Calculations on C4H5N2O3P (P21/c) (at 4 GPa) with HSE06+D3(BJ) yield a m_e* of 1.92 m0.